Calculated properties

Q: What does PBEsol ΔSCF on r2SCAN+rVV10 geometries give for a surface O atom (bonded to H and 2 Zr, and to Al of the adsorbate; 0.1 Å above the adsorbate-free surface's top heavy atom) beside the adsorbed product of the step O-H* + AlMe2Cl → O-AlMeCl* + CH4 on hydroxylated monoclinic ZrO2(001) surface (7.5 bridging OH/nm²) (surface concentration Γ = 0.93 nm⁻²) (remark: its lab check passed, but had no case like this; the product may have lower forms)?
A: The O 1s core-level binding energy (CLBE, from the surface's pre-adsorption vacuum level, aligned to one measured peak) is 537.14 eV and the oxygen 1s core-electron binding energy shift (ΔCEBE) from the same level in the substrate is 2.01 eV.

Task: estimate the harmonic transition-state theory on RPBE//rev-vdW-DF2 result for the reaction RhCl(CO)2* + B* → Rh(CO)2* + BCl* on Rh(211) precovered with 10.3 B per nm² (1.07 nm² cell) (remark: it may split as it lands; the surface itself rearranges; may be too fast, as any rise to the separated fragments isn't counted).
Answer: log10 of the forward rate constant in s⁻¹ at 200 °C, per site at unit coverages 4.5, log10 of the forward rate constant in s⁻¹ at 300 °C, per site at unit coverages 6.0 and log10 of the forward rate constant in s⁻¹ at 400 °C, per site at unit coverages 7.1

Task: estimate the optB86b-vdW on r2SCAN geometries result for aluminum interstitial migration in trimolybdenum silicide in Pm-3n (remark: not checked against measurements).
Answer: energy of the true interstitial relative to the lowest-energy configuration, in which it occupies a host site 0.05 eV

Task: estimate the r2SCAN+rVV10 on rescaled rev-vdW-DF2 geometries result for the Al-terminated Al3Ti(110) slab with one Pd atom substituted for Al in its uppermost atomic plane (remark: the same calculation in rev-vdW-DF2 missed its lab check on pure metals).
Answer: energy to replace one aluminum atom with palladium using the elemental solids as reservoirs -0.22 eV and energy of segregation from the corresponding site 5.4 Å deep to this site (negative if favorable) -0.12 eV

Q: What does rev-vdW-DF2 give for the band of the symmetric C-H stretch of CH3 bonded to Si (3 modes per cell) at the reacting site after the step SiMe3(NMe2) → SiMe3* + NMe2* on bare InAs(110) (1.6 nm² surface cell) (remark: the product may have lower forms)?
A: The d_avg of the bonds involved in the stretching mode is 1.104 Å.

Q: What does RPBE//rev-vdW-DF2 give for the elementary step Si2H6(ads) + Cl(ads) → SiH3SiH2(ads) + HCl(ads) on Si-terminated NbSi2(10-12) at a precoverage of 9.1 Cl nm⁻² (supercell area of 1.53 nm²) (remark: the surface itself rearranges; the layer rearranges into a lower form than its reference; the layer rearranges into a higher form than its reference, and a lower one may exist; an adsorbed state may be short-lived; the layer has a lower arrangement that the search missed; the barrier may be too high, as the path starts above the reactants' lowest state; the search may have missed a lower arrangement of the layer; may include a further rebuilding of the surface)?
A: The reverse reaction barrier with respect to separately adsorbed products is 1.38 eV.

Task: estimate the CCSD(T)//ωB97X-D3(BJ) result for the gas-phase ligand exchange MoH2(O)Cl2 + AlH3 → MoH3(O)Cl + AlH2Cl (remark: not checked against measurements).
Answer: reaction enthalpy ΔHr (298 K) -77.9 kJ/mol

Q: What does r2SCAN+rVV10 give for the band of the twist of CH2 bonded to two C (mixed with the twist of CH2 bonded to C and Si; one mode per cell) at the reacting site before the step O-H* + O-Si(nPr)Cl2* → (O)2Si(nPr)Cl* + HCl (earlier: Si(nPr)Cl3 binds at O-H and loses Cl as HCl) on a-SiO2 with 4.1 surface OH sites per nm² (1.5 nm² surface cell) (remark: not checked against measurements; one small patch, and a learned potential made the glass)?
A: The per-cell infrared absorption intensity for light polarized normal to the surface is 0.5 km/mol.

Q: What does LAK ΔSCF on r2SCAN geometries give for a Zn atom (neighbours O at 1.94, 1.97 and 2.09 Å; H at 1.66 Å; nearest metal Zn at 2.46 Å; 1.66 Å from the defect) at interstitial H (charge -1; as H on metal; nearest metals Zn at 1.7 Å, Zn at 1.7 Å, Zn at 2.6 Å, In at 2.6 Å and In at 3.3 Å) in amorphous In-Zn oxide (In:Zn = 1:5) (remark: not checked against measurements; a learned potential made the glass; usually not the lowest form at this charge; without the cell's charged background, about 0.2 eV higher per unit of positive charge)?
A: The Zn 2p binding energy relative to the average for zinc in the defect-free film is 0.46 eV.

Q: What does DD-PBE0 give for oxygen vacancy in amorphous mixed In–Ga oxide, metal ratio In:Ga = 1:2 (180-atom model no. 4) (remark: a learned potential made the glass; not checked against measurements; corrected for the glass's own relaxation)?
A: The long-range migration enthalpy Em from the ground-state site, q = +2 is 1.64 eV.

Q: What does optB88-vdW//rev-vdW-DF2 give for CH3CH2CH3 adsorbed on the Si/Ti-terminated Ti5Si3(0001) surface (remark: the same calculation in rev-vdW-DF2 missed its lab check; the program warned about an electronic state)?
A: The chemisorption or physisorption energy (negative if bound) is -0.51 eV and the formation energy relative to CH4(g) and H2(g) is 0.83 eV.

Q: What does r2SCAN+rVV10//rev-vdW-DF2 give for the reaction Al(N(CH3)2)* → Al* + N(CH3)2* on Al-terminated D023-ZrAl3(110) (remark: this method puts whole depositions too far uphill)?
A: The ΔEr (each adsorbed species calculated separately) is -0.60 eV.

Task: estimate the r2SCAN with a full core hole result for an O atom (neighbours Zn at 1.82 Å (which has 3 O), In at 2.10 Å (5 O), In at 2.23 Å (5 O); 3.91 Å from the defect) at an O vacancy (charge 0; the missing O was bonded to 3 In and 1 Ga; nearest metals In at 2.0 Å, Ga at 2.0 Å, In at 2.2 Å, In at 2.5 Å and Zn at 3.5 Å) in low-density amorphous InGaZnO4 (4.75 g/cm³) (1 eV broadening, energies calibrated against the measured ZnO peak) (remark: not checked against measurements; a learned potential made the glass).
Answer: oxygen K-edge photoabsorption cross section at peak 1 of 5 0.74 Mb, O K-edge XAS intensity at the top of peak 2 of 5 (as a cross section) 0.70 Mb, O K-edge XANES peak cross-section (peak 3 of 5) 0.61 Mb, maximum cross-section of the 4th of 5 peaks in the O K-edge absorption spectrum 0.44 Mb and maximum cross-section of the 5th of 5 peaks in the O K-edge absorption spectrum 0.48 Mb

Q: What does HSE06-D3(BJ)//r2SCAN+rVV10 give for the reaction O-H* + SiH3(NiPr2) → O-SiH3* + HNiPr2 (first ligand exchange) on hydroxylated hexagonal La2O3(0001), with 10.0 OH per nm² (1.20 nm² cell) (remark: r2SCAN+rVV10 missed its lab check on barriers; a higher saddle may lie on the way)?
A: The barrier height referenced to the adsorbed state is 0.26 eV, the relative energy of the transition state (zero = separated reactants) is -0.84 eV, the energy barrier of the reverse surface reaction, from adsorbed products is 0.90 eV and the overall kinetic barrier for reaction and desorption (largest cumulative climb between any state and a later one) is 0.53 eV.

Q: What does HISS give for interstitial C near the interface of SiO2 on 4H-SiC(1-100) (1.0 Å into the amorphous SiO2 from interface 2, bonded to 1 C + 1 O at charge +2, bonded to 1 C + 1 O + 1 Si at charge -2) (remark: one site in one model; shallow levels aren't counted; includes a wider rearrangement of the stack; the defect moves or rebonds away from this site)?
A: The favored charge state with the Fermi energy at the 4H-SiC VBM is 2 e and the stable defect charge in the n-type limit (EF = E_CBM) of 4H-SiC is 0.00 e.

Q: What does PBEsol ΔSCF on r2SCAN+rVV10 geometries give for a surface Si atom (bonded to 3 Si, and to Cl of the adsorbate; 0.2 Å above the adsorbate-free surface's top heavy atom) beside reacted SiH2Cl2 (split into ClH2Si (on Si) and Cl (on Si)) on bare Si(111), with adatoms and rest atoms (2×2) (coverage 0.65 per nm²) (remark: its lab check passed, but had no case like this; the real surface's full reconstruction is left out; other products may be lower)?
A: The Si 2p3/2 core-level binding energy (CLBE, from the surface's pre-adsorption vacuum level, aligned to one measured peak) is 105.15 eV and the silicon 2p3/2 core-electron binding energy shift (ΔCEBE) from the same level in the substrate is 0.92 eV.